We ran rev-vdW-DF2 on C$_2$H$_6$ on the (321) surface of molybdenum and found that its shortest adsorbate-to-substrate C–Mo bond distance is 2.70 Å, its longest C-H bond length in the adsorbate is 1.12 Å and its intramolecular C–C bond length of the adsorbed species is 1.52 Å.